Calculated properties

compound & symmetry & case & functional & remark & result \\
\hline
monoclinic Ga$_2$O$_3$ & - & Mg substitutional on Ga, in its lowest form at each charge & HSEsol & not checked against measurements & relaxation volume (charge -1, Fermi level at the valence band top) 3.0 Å³; relaxation volume (charge -1, Fermi level at the conduction band bottom) -4.1 Å³; slope of the formation energy with tensile biaxial strain in the (001) plane (charge -1, Fermi level at the valence band top) -52 meV/%; slope of the formation energy with tensile strain under uniaxial stress along [100] (charge -1, Fermi level at the valence band top) -14 meV/% \\
InGaZnO$_4$ & P2/m, no. 10 & gallium–oxygen divacancy (V$_\text{Ga}$–V$_\text{O}$), with its cations ordered, in its lowest form at each charge & HSE06 & not checked against measurements & relaxation volume (charge 0) 4.5 Å³ \\
m-HfO$_2$ & - & C-vacancy pair (C$_\text{O}$–V$_\text{O}$), in the lowest form on its migration path & r²SCAN & not checked against measurements & relaxation volume (charge 0) 5.4 Å³ \\
rutile SnO$_2$ & - & Zn substitutional on Sn, in its lowest form at each charge & DD-r2SCAN & not checked against measurements & relaxation volume (charge -1, Fermi level at the valence band top) 2.7 Å³; relaxation volume (charge -1, Fermi level at the conduction band bottom) -5.9 Å³ \\
body-centered cubic Nb & - & Re-vacancy complex (Re$_\text{Nb}$–V$_\text{Nb}$), in the lowest form on its migration path & PBEsol & this method missed its lab check & relaxation volume -11.4 Å³ \\
alpha-Al$_2$O$_3$ & - & F-Mg pair (F$_\text{O}$–Mg$_\text{Al}$), in its lowest form at each charge & HSEsol & not checked against measurements & relaxation volume (charge +1, Fermi level at the valence band top) 5.7 Å³; relaxation volume (charge +1, Fermi level at the conduction band bottom) 13.6 Å³ \\
diamond (C) & - & N-C pair (N$_\text{C}$–C$_\text{i}$), in its lowest form at each charge & r²SCAN & - & relaxation volume (charge +1, Fermi level at the valence band top) 10.0 Å³; relaxation volume (charge +1, Fermi level at the conduction band bottom) 10.9 Å³; slope of the formation energy with tensile biaxial strain in the (001) plane (charge +1, Fermi level at the valence band top, minimum over orientations) -741 meV/%; slope of the formation energy with tensile biaxial strain in the (001) plane (charge +1, Fermi level at the valence band top, maximum over orientations) -161 meV/%; slope of the formation energy with tensile strain under uniaxial stress along [110] (charge +1, Fermi level at the valence band top, minimum over orientations) -366 meV/%; slope of the formation energy with tensile strain under uniaxial stress along [110] (charge +1, Fermi level at the valence band top, maximum over orientations) -63 meV/% \\
Ru & P6$_3$/mmc, no. 194 & B hopping between interstitial positions, at the highest saddle for diffusion along [001], B next to 3 Ru & r²SCAN & rough, from a coarse k-mesh & relaxation volume 10.3 Å³ \\
3C-SiC & F-43m & W on Si's site, in its lowest form at each charge & r²SCAN & not checked against measurements & relaxation volume (charge +2, Fermi level at the valence band top) 5.8 Å³; relaxation volume (charge +2, Fermi level at the conduction band bottom) 4.9 Å³; slope of the formation energy with tensile biaxial strain in the (001) plane (charge +2, Fermi level at the valence band top) -111 meV/%; slope of the formation energy with tensile strain under uniaxial stress along [110] (charge +2, Fermi level at the valence band top) -59 meV/% \\
Si-I & - & Al-vacancy complex (Al$_\text{Si}$–V$_\text{Si}$), in the lowest form on its migration path & PBEsol & the same calculation in r2SCAN missed its lab check & relaxation volume (charge 0) -22.9 Å³ \\
tetragonal GeO$_2$ & - & O vacancy, in its lowest form at each charge & DD-r2SCAN & not checked against measurements & relaxation volume (charge 0) 1.4 Å³; slope of the formation energy with tensile biaxial strain in the (001) plane (charge 0) -124 meV/%; slope of the formation energy with tensile strain under uniaxial stress along [100] (charge 0) -33 meV/% \\
B1 MgO & - & Cd substitutional on Mg, in its lowest form at each charge & DD-r2SCAN & not checked against measurements & relaxation volume (charge +1, Fermi level at the valence band top) 8.1 Å³; relaxation volume (charge +1, Fermi level at the conduction band bottom) 18.5 Å³ \\
Ni$_2$Al$_3$ & P-3m1, no. 164 & interstitial Ni, in an open site, not as a dumbbell, lowest such form found & r²SCAN & - & relaxation volume (135-site supercell) 2.1 Å³; Bader charge of the interstitial Ni atom -1.50 e \\
wurtzite GaN & - & Sr substitutional on Ga, in its lowest form at each charge & DD-r2SCAN & not checked against measurements & relaxation volume (charge +1, Fermi level at the valence band top) 16.3 Å³; relaxation volume (charge +1, Fermi level at the conduction band bottom) 22.3 Å³; slope of the formation energy with tensile biaxial strain in the (001) plane (charge +1, Fermi level at the valence band top) -369 meV/%; slope of the formation energy with tensile strain under uniaxial stress along [100] (charge +1, Fermi level at the valence band top, minimum over orientations) -125 meV/%; slope of the formation energy with tensile strain under uniaxial stress along [100] (charge +1, Fermi level at the valence band top, maximum over orientations) -124 meV/% \\
fcc Co & - & substitutional P & PBEsol & the same calculation in RPBE missed its lab check & relaxation volume -1.5 Å³; slope of the formation energy with tensile biaxial strain in the (111) plane 32 meV/%; slope of the formation energy with tensile strain under uniaxial stress along [100] 6 meV/% \\
α-quartz SiO$_2$ & P3$_2$21, no. 154 & B-P pair (B$_\text{Si}$–P$_\text{Si}$), in its lowest form at each charge & HSE06 & not checked against measurements & relaxation volume (charge 0) -15.3 Å³; slope of the formation energy with tensile biaxial strain in the (001) plane (charge 0) 59 meV/%; slope of the formation energy with tensile strain under uniaxial stress along [100] (charge 0, minimum over orientations) 15 meV/%; slope of the formation energy with tensile strain under uniaxial stress along [100] (charge 0, maximum over orientations) 40 meV/% \\